Computed values

HfNbCN (P-6m2)
functional: PBEsol+DMFT
largest lasting moment of a d shell in the paramagnet: 0.051 μB
largest instantaneous moment of a d shell: 1.654 μB
mass enhancement of the quasiparticles: 1.029

trigonal Ru$_{2}$SrO$_{6}$ (P-31m, no. 162), +1.6% biaxial strain in the (10-10) plane
functional: PBEsol+DMFT
largest lasting moment of a d shell in the paramagnet: 0.845 μB
largest instantaneous moment of a d shell: 1.874 μB
mass enhancement of the quasiparticles: 2.006